| compound | space group | method | remark | K/G | longitudinal wave speed cL [km s⁻¹] | shear sound velocity [km s⁻¹] | Debye sound velocity vD [km s⁻¹] | Debye temperature [K] | κ_min [W m-1 K-1] |
|---|---|---|---|---|---|---|---|---|---|
| Mn2GeS4 | Pnma | r²SCAN | - | 2.01 | 5.23 | 2.86 | 3.19 | 348 | 0.82 |
| cesium hexachlororhenate(IV) | Fm-3m | r2SCAN+rVV10 | - | 1.79 | 2.57 | 1.45 | 1.62 | 156 | 0.32 |
| Li2FeSiO4 | Pmn21 | r2SCAN+U | - | 2.03 | 7.04 | 3.84 | 4.28 | 587 | 1.7 |
| Mo2Ni6P3 | Pmmn | r²SCAN | metallic, and in good metals electrons carry most of the heat | 2.91 | 6.46 | 3.14 | 3.53 | 465 | 1.4 |